When an ordered monolayer of the carboxylic acid C12H25NO2 (R-COOH → RCOO* + H*, R = 11-aminoundecyl, H* on a surface anion) on (1̄11) face of bare monoclinic HfO₂ (2.29 molecules per nm², 1 per cell) is calculated with optB88-vdW on rev-vdW-DF2 geometries (remark: this kind of calculation missed its lab check; such changes were mostly too negative), the ΔWF upon coating (vacuum-level offset, band bending not included) is -2.02 eV.
When an Y–Y defect pair (Y(Al)–Y(Al)) in sapphire (Al₂O₃) (charge -1, spin 1/2, about C1 symmetry, nucleus: Y with 7 O at 2.08 to 3.05 Å, part of the defect and with the most spin) is calculated with PBEsol on HSE06 geometries (remark: hardly checked against measurements for such a metal; the orbital term is left out, and may be large; the isotropic part lacks core polarization), the ⁸⁹Y isotropic hyperfine coupling constant is -82.2 MHz and the anisotropic ⁸⁹Y hyperfine parameter b (A∥ = a + 2b) is -6.75 MHz.
We ran r²SCAN on the 13 O atoms (those within 4 Å of the defect) at interstitial H (charge -1; as H on metal; nearest metals In at 1.9 Å, Ga at 1.9 Å, Zn at 2.6 Å, Ga at 2.8 Å and Zn at 3.1 Å) in amorphous indium gallium zinc oxide with an atomic ratio of In:Ga:Zn = 1:4:1 (remark: not checked against measurements; a learned potential made the glass; usually not the lowest form at this charge; includes a lasting rearrangement of the glass; without the cell's charged background, about 0.2 eV higher per unit of positive charge) and found that its site-averaged initial-state O 1s CLBE shift relative to the same sites without the defect is -0.09 eV.
We ran LAK ΔSCF on r2SCAN geometries on an O atom (neighbours Ga at 1.85 Å (which has 4 O), Ga at 1.88 Å (4 O), Ga at 1.93 Å (4 O); 2.43 Å from the defect) at an O vacancy (charge +2; the missing O was bonded to 3 Ga; nearest metals Ga at 2.0 Å, Ga at 2.1 Å, Ga at 2.7 Å, Ga at 2.7 Å and Zn at 3.2 Å) in amorphous Ga-Zn oxide (Ga:Zn = 5:1) (remark: not checked against measurements; a learned potential made the glass; without the cell's charged background, about 0.2 eV higher per unit of positive charge) and found that its O 1s XPS binding energy shift vs. the mean over O atoms in the defect-free film is 0.89 eV.
When Y/P-codoped HfO₂ in the antipolar Pbca phase, 3.12 cation% Y and 3.12 cation% P (stress-free, one quasi-random Hf30YPO64 cell) is calculated with r²SCAN (remark: not checked against measurements), the pseudocubic short-axis length is 5.014 angstrom, the intermediate pseudocubic lattice parameter is 5.090 angstrom and the longest pseudocubic axis is 5.251 angstrom.
When the H interstitial near the interface between HfO₂/SiO₂ and Si₀.₇₅Ge₀.₂₅(001) strained to Si (0.0 Å into the Si0.75Ge0.25 from interface 1, the upper (001) face of Si0.75Ge0.25 against SiO2, bonded to 1 Ge + 1 Si at charge +1, bonded to 1 Si at charge -1) is calculated with TASK (remark: one site in one model; shallow levels aren't counted), the preferred charge state in the p-type limit (Fermi level at the Si₀.₇₅Ge₀.₂₅ VBM) is 1 e and the q (EF at Si₀.₇₅Ge₀.₂₅ CBM) is -1 e.
We ran r2SCAN+rVV10 with HSE06 band edges on Mo-site Au in alpha-MoO₃ [Pnma] (with the pure elements as reservoirs) (remark: not checked against measurements) and found that its defect formation energy with EF halfway between the VBM and CBM is 10.51 eV and its stable charge state q at midgap EF is 0.00 e.
When Sn-substituted rutile GeO₂ (P42/mnm) ([Sn] = 2.2×10²¹ cm⁻³, 6.25% of Ge sites) (periodic array of neutral dopants, at the undoped r2SCAN lattice, no spin-orbit coupling) is calculated with LAK on r2SCAN geometries (remark: not checked against measurements), the number of free carriers per dopant atom in the host bands is 0.00.
We ran HSE06 at r2SCAN's lattice on Si-site Be in 4H-SiC (4H polytype, charge -1, Cs symmetry, local vibrational mode: the 3rd highest of 3, mainly a stretch of C-Be, in a phonon gap) (remark: its lab check passed, but had no case like this) and found that its harmonic frequency is 708 cm-1.
We ran r²SCAN on an O atom (bonded to 3 In and 1 Zn; 2.68 Å from the defect) at an O vacancy (charge 0; the missing O was bonded to 1 In and 3 Zn; nearest metals Zn at 1.9 Å, In at 2.2 Å, Zn at 2.3 Å, Zn at 2.3 Å and In at 3.3 Å) in amorphous In-Zn oxide (In:Zn = 2:1) (remark: such values missed their lab check; a learned potential made the glass; includes a lasting rearrangement of the glass) and found that its nuclear quadrupole coupling constant C_Q of ¹⁷O is 1.38 MHz and its quadrupole asymmetry parameter η is 0.86.
When NiCp2 adsorbed on bare monoclinic ZrO2(-111) (coverage 0.75 per nm², intact) is calculated with HSE06-D3//r2SCAN+rVV10 (remark: not checked against measurements), the adsorption energy E_ads (negative = exothermic) is -1.10 eV.
We ran LAK with a full core hole on r2SCAN geometries on an O atom (of a hydroxyl; neighbours Ga at 1.85 Å (which has 4 O), In at 2.15 Å (6 O); H at 0.974 Å; 0.97 Å from the defect) at interstitial H (charge +1; as a hydroxyl; nearest metals Ga at 2.4 Å, In at 2.6 Å, In at 2.7 Å, In at 3.0 Å and Ga at 3.1 Å) in amorphous In-Ga oxide (In:Ga = 1:2) (remark: such values missed their lab check; a learned potential made the glass) and found that its O K-edge onset energy relative to that of the same atom in the defect-free cell is 2.23 eV and its O K-edge XAS centroid shift vs. the same atom in the defect-free structure is 1.17 eV.